Relaxed structures from a DFT study of CH2 adsorbed on Al/Cu-terminated θ-CuAl2(101)

They can include metastable forms and reference structures, such as a clean host or a free molecule. Learned potentials proposed many of the starting structures, and made any amorphous part.

A slab (Al48CCu24H2), relaxed in rev-vdW-DF2 with the first 30 atoms held:
75
Lattice="12.0884 0 0 -3.0221 11.6434 0 0 0 22.5" pbc="T T F"
Al 3.979 2.763 6
Al 10.023 2.763 6
Al 0.957 6.644 6
Al 7.001 6.644 6
Al -2.065 10.525 6
Al 3.979 10.525 6
Cu 0 1.254 6.348
Cu 6.044 1.254 6.348
Cu 3.022 5.135 6.348
Cu 9.066 5.135 6.348
Cu 0 9.016 6.348
Cu 6.044 9.016 6.348
Al 0.957 3.626 6.696
Al 7.001 3.626 6.696
Al 3.979 7.507 6.696
Al 10.023 7.507 6.696
Al 0.957 11.388 6.696
Al 7.001 11.388 6.696
Al 2.065 1.235 7.896
Al 8.11 1.235 7.896
Al -0.957 5.116 7.896
Al 5.088 5.116 7.896
Al 2.065 8.997 7.896
Al 8.11 8.997 7.896
Cu 3.022 3.607 8.244
Cu 9.066 3.607 8.244
Cu 0 7.488 8.244
Cu 6.044 7.488 8.244
Cu 3.022 11.369 8.244
Cu 9.066 11.369 8.244
Al 5.06 2.081 8.59
Al 11.107 2.071 8.579
Al 2.022 5.955 8.598
Al 8.081 5.958 8.583
Al -0.968 9.847 8.596
Al 5.066 9.85 8.574
Al 0.958 3.557 9.742
Al 3.98 7.435 9.747
Al 10.022 7.446 9.729
Al 0.976 11.335 9.736
Al 7.016 11.318 9.748
Al 7.006 3.565 9.763
Cu 9.041 2.035 10.149
Cu 6.013 5.916 10.146
Cu 3.023 9.796 10.132
Cu 2.987 2.012 10.153
Cu -0.041 5.946 10.183
Cu 9.085 9.789 10.159
Al 0.968 0.423 10.549
Al 6.996 0.492 10.497
Al 3.971 4.349 10.507
Al 10.054 4.333 10.486
Al 7.019 8.24 10.519
Al 0.921 8.32 10.482
Al 11.086 1.958 11.63
Al 8.012 5.823 11.649
Al 2.004 5.864 11.635
Al 5.048 9.756 11.633
Al 5.016 1.96 11.667
Al -1.048 9.705 11.93
Cu 3.023 0.381 12.05
Cu 9.059 0.426 12.028
Cu 0.02 4.26 12.013
Cu 6.025 4.276 12.033
Cu 9.032 8.147 12.026
Cu 3.024 8.178 12.012
Al 1.656 2.486 12.336
Al -1.424 6.265 12.346
Al 4.653 6.372 12.338
Al 1.718 10.323 12.297
Al 7.707 10.32 12.307
Al 7.671 2.493 12.354
H -0.218 8.03 13.348
C -1.325 8.093 13.271
H -1.723 8.204 14.288

A slab (Al48CCu24H2), relaxed in rev-vdW-DF2 with the first 30 atoms held:
75
Lattice="12.0884 0 0 -3.0221 11.6434 0 0 0 22.5" pbc="T T F"
Al 3.979 2.763 6
Al 10.023 2.763 6
Al 0.957 6.644 6
Al 7.001 6.644 6
Al -2.065 10.525 6
Al 3.979 10.525 6
Cu 0 1.254 6.348
Cu 6.044 1.254 6.348
Cu 3.022 5.135 6.348
Cu 9.066 5.135 6.348
Cu 0 9.016 6.348
Cu 6.044 9.016 6.348
Al 0.957 3.626 6.696
Al 7.001 3.626 6.696
Al 3.979 7.507 6.696
Al 10.023 7.507 6.696
Al 0.957 11.388 6.696
Al 7.001 11.388 6.696
Al 2.065 1.235 7.896
Al 8.11 1.235 7.896
Al -0.957 5.116 7.896
Al 5.088 5.116 7.896
Al 2.065 8.997 7.896
Al 8.11 8.997 7.896
Cu 3.022 3.607 8.244
Cu 9.066 3.607 8.244
Cu 0 7.488 8.244
Cu 6.044 7.488 8.244
Cu 3.022 11.369 8.244
Cu 9.066 11.369 8.244
Al 5.081 2.087 8.628
Al 11.12 2.08 8.597
Al 2.046 5.959 8.582
Al 8.093 5.968 8.584
Al -0.983 9.843 8.584
Al 5.083 9.85 8.593
Al 3.978 7.446 9.742
Al 0.972 3.57 9.754
Al 7.042 3.591 9.776
Al 10.041 7.439 9.751
Al 0.959 11.319 9.76
Al 7.022 11.333 9.789
Cu 9.055 2.03 10.126
Cu -0.014 5.916 10.14
Cu 6.021 5.925 10.138
Cu 3.008 9.808 10.146
Cu 9.053 9.794 10.142
Cu 2.971 2.029 10.162
Al 7.01 0.494 10.485
Al 10.06 4.322 10.504
Al 3.982 4.374 10.493
Al 7.022 8.233 10.476
Al 0.961 8.25 10.496
Al 0.826 0.518 10.59
Al 8.061 5.849 11.636
Al 2.026 5.882 11.639
Al 5.052 9.723 11.615
Al -1.01 9.75 11.626
Al 5.005 2 11.704
Al 10.962 2.029 11.943
Cu 3.013 0.413 12.029
Cu 0.04 4.311 12.029
Cu 6.03 4.323 12.022
Cu 9.102 8.143 12.017
Cu 3.032 8.191 12.026
Cu 9.09 0.372 12.062
Al 7.634 2.534 12.333
Al -1.36 6.361 12.335
Al 4.68 6.414 12.331
Al 7.678 10.154 12.35
Al 1.628 10.258 12.341
Al 1.614 2.487 12.364
C 9.305 2.002 13.351
H 9.633 3.066 13.414
H 9.315 1.608 14.376
